First-principles data

Calculations on Co₂BiO₆ [P3̄1m] with r²SCAN+rVV10 yield a magnetic moment of 0.15 μB per atom.